Computed values

Crystal & Symmetry & Theory & Ordinary refractive index at 589 nm & Refractive index for 589 nm light polarised parallel to the c-axis \\
\hline
Ra2H2Po & I4/mmm & r2SCAN+rVV10 shifted to the HSE06 gap & 2.54 & 2.60 \\